DFT results

- hexagonal LuScO3 (lutetium scandium oxide) (P6_3cm): PBE0 static permittivity 15
- orthorhombic Zr3AlN (zirconium aluminum nitride) (Cmcm): DFT-r2SCAN ratio of the second-greatest to the greatest of the three principal plasma energies 0.58, share of sunlight that a flat surface absorbs 48 %, transmittance of daylight through a film 10 nm thick 26 %, plasmonic quality −ε1/ε2 at 800 nm 0.00, reflectance at 800 nm 51 %, contrast of the reflectance between polarisations at 800 nm 0 points
- rhombohedral NaTlO2 (sodium thallium oxide) (R-3m): DFT-r2SCAN volume 13 Å³ per atom
- orthorhombic Li3Sc4Ni4Zn3Sb7 (Imm2): DFT-HSE06 volume 19 Å³ per atom
- rhombohedral Sc2Mo3O12 (scandium molybdenum oxide) (R-3c), (01-12) surface plane: DFT-r2SCAN surface energy 0.4 J/m²
- cubic TaCoSi (tantalum cobalt silicide) (F-43m), temperature: 300: DFT-r2SCAN lattice thermal conductivity in its best direction at 300 K by the Boltzmann equation in r2SCAN 33.31 W/(m K), mean lattice thermal conductivity with one isotope of each element at 300 K by the Boltzmann equation in r2SCAN 33.46 W/(m K), share of the heat-carrying phonons' scattering that is by four-phonon collisions at 300 K by the Boltzmann equation in r2SCAN 1.8 %, free path beyond which half of the heat is carried at 300 K by the Boltzmann equation in r2SCAN 210.3 nm, lattice thermal conductivity along a at 300 K by the Boltzmann equation in r2SCAN 33.31 W/(m K), lattice thermal conductivity along b at 300 K by the Boltzmann equation in r2SCAN 33.31 W/(m K)
- cubic CrB4O6N (F-43m), temperature: 300, grain: 20: r²SCAN+U (remark: without scattering by spins) lattice thermal conductivity in its best direction at 300 K by the Boltzmann equation in r2SCAN+U 107.01 W/(m K), mean lattice thermal conductivity with one isotope of each element at 300 K by the Boltzmann equation in r2SCAN+U 110.48 W/(m K), lattice thermal conductivity along a at 300 K by the Boltzmann equation in r2SCAN+U 107.01 W/(m K), lattice thermal conductivity along b at 300 K by the Boltzmann equation in r2SCAN+U 107.01 W/(m K), lattice thermal conductivity along c at 300 K by the Boltzmann equation in r2SCAN+U 107.01 W/(m K)
- orthorhombic intermetallic MoIr2 (Pmmn), (031) surface plane: DFT-r2SCAN surface energy 2.9 J/m²
- monoclinic DySb3Se4S2 (P2_1/m): r²SCAN+rVV10 density 5.87 g/cm³, energy above competing phases 45 meV/atom
- rhombohedral Cr3MoO6 (chromium molybdenum oxide) (R3): DFT-r2SCAN net moment 0.0 μB per atom
- rhombohedral HfTi2B6 (hafnium titanium boride) (R-3m), spin-orbit: if heavy: Ziman's formula (on r²SCAN's electron-phonon coupling, with PBEsol's spin-orbit correction) rise of the phonon-limited resistivity with temperature at 300 K in r2SCAN, with any correction for spin-orbit coupling 0.523 % per K
- monoclinic CsGaTe2 (cesium gallium telluride) (C2/c): r²SCAN+rVV10 density 4.89 g/cm³, energy above competing phases -63 meV/atom, cohesive energy 3.10 eV/atom
- hexagonal intermetallic LiGa2 (P6_222), (11-21) surface plane: DFT-r2SCAN work function 3.5 eV
- tetragonal Y2BiO (yttrium bismuth oxide) (P4/nmm): DFT-r2SCAN phonon-limited resistivity at 300 K along the best direction 31.52 μΩ cm, ratio of the highest to the lowest resistivity by direction 17.20, phonon-limited resistivity at 77 K by Ziman's formula in r2SCAN 7.76 μΩ cm, rise of the phonon-limited resistivity with temperature at 300 K in r2SCAN 0.367 % per K, Drude lifetime of the electrons at 300 K in r2SCAN 8.8 fs, plasma energy in r2SCAN 3.48 eV
- monoclinic Sr4La5C18 (strontium lanthanum carbide) (C2/c): DFT-r2SCAN contrast of the reflectance between polarisations at 633 nm 39 points, mean ε2 of the transitions between bands from 800 to 2500 nm 9.5, mean absorption of a small sphere in water from 700 to 1350 nm 30.7 μm² per μm³, mean absorption of a small sphere in water from 400 to 700 nm 16.3 μm² per μm³
- orthorhombic Ca2OBr2 (Pnma): G0W0 from r²SCAN (with r²SCAN's spin-orbit coupling added) calculated least direct gap by G0W0 with spin-orbit coupling 6.19 eV, calculated excess of the least direct gap over the band gap by G0W0 with spin-orbit coupling 0.00 eV